DFT results

According to r2SCAN, an O atom (bonded to 2 In and 1 Ga; 2.93 Å from the defect) at interstitial H (charge +1; as a hydroxyl; nearest metals In at 2.5 Å, In at 2.6 Å, In at 2.7 Å, Zn at 2.9 Å and Ga at 3.2 Å) in low-density a-InGaZnO4 model with ρ = 4.75 g·cm⁻³ (remark: not checked against measurements; a learned potential made the glass; without the cell's charged background, about 0.2 eV higher per unit of positive charge; with the core hole its sign may differ) has an initial-state O 1s core-level shift (CLS) from the mean O binding energy in the defect-free film of -0.02 eV and an initial-state O 1s core-level shift (CLS) from the same atom's binding energy in the pristine structure of 0.16 eV.